Computed values

crystal, symmetry, theory, E_form [eV/atom], experiment
Nb5TcNi2B6, Cm, DFT-r2SCAN, -0.7, -
C4PaTh3, "R-3m, no. 166", DFT-r2SCAN, -0.5, -
Be2GaLiSe4, "I-42m, no. 121", r2SCAN+rVV10, -1.0, -
LaMgPt, P-62m, DFT-r2SCAN, -1.0, -
ZrWO5, P-1, r2SCANh, -2.9, -
Ac3Os, R-3c, DFT-r2SCAN, -0.1, -
NbSeTe, "Imm2, no. 44", DFT-PBEsol, -0.6, -
O13Ta2Ti4, "C2/c, no. 15", r2SCANh, -3.3, -
BHgSe, "R-3m, no. 166", r2SCAN+rVV10, -0.1, -
GeHgTe4Zn, "I-4, no. 82", r2SCAN+rVV10, -0.2, -
galena (lead sulfide), "Fm-3m, no. 225", r2SCAN+rVV10, -0.7, "formation enthalpy -24 kcal/mol (galena, 298 K)"
Zr4RhH12, Im-3m, DFT-r2SCAN, -0.3, -
Mg6AsP3, Ia-3, DFT-r2SCAN, -0.8, -
As6KRbSi6, "Pmc2_1, no. 26", r2SCAN+rVV10, -0.3, -
LiSr2ScB4O10, P21/c, DFT-r2SCAN, -3.0, -
AlC2N4Na, "C2/m, no. 12", B3LYP, -0.5, -